Simulation summary

Within PBEsol, FePdCo2 (P2_1/m, monoclinic) is found to have a minimum first-shell distance around Fe of 2.429 Å and a d_max from Fe to its first coordination shell of 2.672 Å. Co5Fe (Cm, monoclinic) was studied in PBEsol, where its minimum first-shell distance around Fe equals 2.438 Å and its d_max from Fe to its first coordination shell equals 2.488 Å.